[CCSD(T)//ωB97X-D3(BJ)] reaction Rh(NH₂)₂(g) + e⁻ → Rh(NH₂)(g) + NH₂⁻(g) (remark: not checked against measurements): thermochemical reaction threshold ΔE(0 K) = 2.28 eV